Computed values

Crystal, Space group, System, Method, Remark, ΔE_sub [eV]
LaRh6Sn4, P-6m2, "Sb substituting for Sn (9-fold site), 1 in 12", PBEsol, -, -0.36
ordered Ga0.25Al0.75Sb, "Cc, no. 9", "cadmium substitutional on aluminum (Cd_Al) (site 1 of 3), 1-in-12 replacement", HSE06, -, 1.06
Ge8SSe3Te4, "Pm, no. 6", "bismuth substitutional on tellurium (Bi_Te) (site 4 of 4), 1-in-8 replacement", HSE06, doubtful: it includes the strain energy of another functional's geometry, 1.23
In3AlN3As, "P3m1, no. 156", "sulfur substitutional on arsenic (S_As), 1-in-4 replacement", r2SCAN, -, -1.58